When Li3Pd5 (Cmmm) is calculated with r2SCAN, the B0 is 89 GPa.